Simulation summary

formula, symmetry, functional, result
Ga2AlAs2P, "I-4m2, tetragonal", PET-MAD-S 1.6 (machine-learned potential), shear modulus (Hill average) 42.47 GPa; Young's modulus (Hill average) 105.8 GPa; elastic constant C11 134.5 GPa; elastic constant C12 23.07 GPa; elastic constant C13 50.04 GPa; elastic constant C33 108.4 GPa
Li2TaNbO6, C2, DFT (r2SCAN), calculated smallest direct gap 4.260 eV